Simulation summary

When a neutral W vacancy (site 2 of 3) in W3Rh5 [Amm2] (32-atom cell) is calculated with r2SCAN meta-GGA, the near-Fermi-level density of states (DOS, window half-width ≈ 0.4 eV) is 0.709 states/eV per atom.
We ran DFT (PBEsol) on a neutral Pb interstitial in Cs2PbF6 [P-3m1] (27-atom cell) and found that its calculated largest E_g near the Fermi energy is 2.766 eV and its calculated energy gap between occupied and unoccupied states is 1.188 eV.
We ran SevenNet-0+D3(BJ) (machine-learned potential) on ordered SnS₁.₅Se₀.₅ [P1̄] and found that its atomic volume is 23.3 Å^3/atom.
When MgTaN₂(101) surface [I4₁/amd] (3.8 Å thick film) is calculated with r²SCAN+SOC, the specific surface energy is 2.54 J m⁻².
We ran rev-vdW-DF2 on silver replacing tin in SnTiNb₂S₈ [C2] (1 out of 4) (remark: doubtful: it includes the strain energy of another functional's geometry) and found that its substitution energy E_sub is 0.58 eV.
When sulfur replacing oxygen (next to 2 Nb and 1 V) in VNbO₄ [P2/c] (1 out of 16) is calculated with r²SCAN+rVV10, the net μ_spin per cell is 8 μ_B and the maximum local spin moment is 1.688 μ_B.
When chlorine replacing bromine in Pb₂As₃O₆Br [P2₁/m] (1 out of 4) is calculated with HSE06 hybrid DFT, the substitution energy E_sub is -0.20 eV.
We ran HSE06 hybrid DFT on SrAgAl3Ga3 [P4mm] and found that its ΔE_f is -0.24 eV atom⁻¹.
We ran r²SCAN+D3(BJ)-ATM on CaPdCd(010) surface [Pnma] (8.6 Å thick film) and found that its WF is 3.46 eV.
When Pd3Au3Cu2 [Immm] is calculated with HSE06 hybrid DFT (remark: doubtful: it includes the strain energy of another functional's geometry), the ΔE_f is -0.19 eV atom⁻¹.
When Pd18Tl2In25 [Cm] (middle pair) is calculated with DFT (PBEsol), the near-Fermi-level density of states (DOS, window half-width ≈ 0.4 eV) is 0.277 states/eV per atom.
We ran vdW-DF3-opt1 on Ca₂PbI₆ [P3̄1m] (remark: doubtful: it includes the strain energy of another functional's geometry) and found that its ΔE_f is -1.66 eV atom⁻¹.
When ordered Sr₀.₅Ca₀.₅SiN [P2₁/m] is calculated with HSE06 hybrid DFT (remark: doubtful: it includes the strain energy of another functional's geometry), the ΔE_f is -0.72 eV atom⁻¹.
We ran PBEsol+DMFT on L21 MnFe₂Al (remark: not the ground state) and found that its largest long-lived d-shell local moment in the paramagnetic state is 2.323 μ_B and its max. instantaneous d moment is 2.787 μ_B.
When the neutral arsenic vacancy in AgGeAsO₅ [C2/c] (32-atom supercell, elemental reference states) is calculated with DFT (PBEsol) (remark: doubtful: the cell isn't fully relaxed), the formation enthalpy is 6.77 eV.
When As substituting for Te (site 1 of 4) in Cd3STe2 [P1] (1 in 8) is calculated with r2SCAN meta-GGA, the substitution energy E_sub is 1.48 eV.
We ran MS0 on Ti₂WRu(110) surface [P4/mmm] (8.7 Å thick film) and found that its near-Fermi-level density of states (DOS, window half-width ≈ 0.2 eV) is 1.212 states/eV per atom.
We ran r2SCAN meta-GGA on antimony replacing silicon in SrPt₃Si₂ [P6/mmm] (8.33% Sb substitution) and found that its a is 5.764 angstrom, its c lattice constant is 3.770 angstrom, its average distance from the dopant site to its 6 nearest neighbors is 2.717 angstrom and its volumetric strain based on volume per atom is 3.153 %.
We ran PET-MAD-S 1.6 (machine-learned potential) on the (001) surface of SrAuSn2 [Cmcm] (4.6 Å film) and found that its specific surface energy is 0.61 J m⁻².
When Y₂FeC₂(001) surface [C2/m] (22.5 Å thick film) is calculated with DFT (PBEsol), the WF is 2.45 eV.
When KAsF₆ [R3̄m] is calculated with HISS, the calculated minimum direct band gap is 9.360 eV.
When lead replacing tantalum (7-fold site) in Ta₃B₄ [Immm] (1 out of 15) is calculated with WC (remark: doubtful: it includes the strain energy of another functional's geometry), the substitution energy E_sub is 7.33 eV.
We ran HISS on a sheet of NbSn2S4Se2 [C2/m] (3 layers) (remark: doubtful) and found that its WF is 5.75 eV.
We ran r2SCAN meta-GGA on GaAl₅As₆ [C222] and found that its a is 5.679 angstrom, its length of lattice vector b is 17.01 angstrom and its c lattice constant is 5.679 angstrom.